Calculated properties

- film of α-Al(111) on cubic CaF2(111): r2SCAN+rVV10 minimum atom–atom distance between film and substrate 1.93 Å, interface dipole Δ 1.25 eV
- Ge/Hg0.375Mg0.625S on Ge(110): HSE06 + SOC valence band offset of the first layer with respect to the second layer 1.93 eV, computed band gap of the first layer 0.716 eV, computed band gap of the second layer 2.36 eV
- 1L-MoSi2N4/PdBi2: r2SCAN+rVV10 with HSE06 band edges (remark: this method failed a lab check: a barrier's change between two contacts, against spectra) Schottky barrier height for electrons 0.150 eV, Schottky barrier height for holes 2.23 eV
- rock-salt KH(100) deposited on orthorhombic Sb2S3(100): r2SCAN+rVV10 with HSE06 band edges valence band offset of the film with respect to the substrate -0.178 eV, conduction band offset of the film with respect to the substrate 2.54 eV